Computed values

formula & system & theory & remark & change in forward barrier height due to zero-point energy, for hydrogen [eV] & zero-point correction to the forward migration or reaction barrier for ²H [eV] & ΔE_ZPE,rev (H) [eV] & zero-point vibrational energy correction to the reverse activation barrier, deuterium isotope [eV] & ZPE correction to the reaction energy (H) [eV] & ΔE_ZPE (reaction, D) [eV] \\
\hline
threefold-coordinated Si atom with one dangling bond and three N neighbours, near the interface between Si3N4 and the polar faces of Al0.25Ga0.75N & 1.0 Å into the amorphous Si3N4 from interface 2, the N face, (000-1), of Al0.25Ga0.75N against Si3N4, total charge 0, reaction: Si-H + H′2 → Si-H′ + HH′ & DFT-r2SCAN & one path at one site in one model; only H's modes are counted; not checked against measurements & -0.066 & -0.047 & -0.031 & -0.022 & -0.035 & -0.025 \\